Q: What does MACE-MPA-0 (machine-learned potential) give for a neutral S vacancy (VS) in B1 magnesium sulfide (32-atom cell, S-rich)?
A: The formation energy is 4.29 eV.